[r²SCAN] magnesium solute at the Σ9 (114)[1-10] coincidence-site-lattice symmetric tilt boundary in bcc tungsten, site of lowest segregation energy, one solute atom per 0.85 nm²: smallest Mg-W spacing around the Mg solute = 2.82 angstrom, Bader charge of the Mg solute = 1.60 e, Voronoi volume V_V of solute Mg = 20.6 Å3